Calculated properties

With r²SCAN, we obtain for a vacancy of Nb in Nb in Im-3m (in the lowest form on its migration path) (remark: the same calculation in PBEsol missed its lab check) a trace of the relaxation volume tensor of -7.7 Å^3. With ωB97M-V//ωB97X-D3(BJ), we obtain for the gas-phase dissociative ionization e⁻ + MoCpMe(CO)3 → MoMe(CO)3⁺ + Cp + 2 e⁻ (remark: not checked against measurements) a thermodynamic energy threshold E_thr at 0 K of 11.35 eV. With scalar-relativistic Hartree-Fock, we obtain for an isolated neutral Si–Tl atom pair (lowest electronic state found, head-on collision, vs. center-of-mass energy) (remark: not checked against measurements; lacks spin-orbit coupling, which matters here) a minimum approach distance at an energy of 1 eV of 2.059 Å, a minimum approach distance at an energy of 3 eV of 1.914 Å, a minimum approach distance at an energy of 10 eV of 1.652 Å, a minimum approach distance at an energy of 30 eV of 1.369 Å and a minimum approach distance at an energy of 100 eV of 1.074 Å. With r2SCAN on HSE06 geometries, we obtain for Sn on Si's site next to interstitial N in diamond cubic Si in Fd-3m (charge 0, spin 1/2, about Cs symmetry, nucleus: Si with 4 Si at 2.33 to 2.36 Å, 3.75 Å from the atom with the most spin, mean of 2 alike) (remark: sensitive to the k-mesh; the isotropic part lacks core polarization) an isotropic HFCC of ²⁹Si of -22.9 MHz and a silicon-29 dipolar hyperfine coupling constant (A∥ − A_iso)/2 of -3.18 MHz.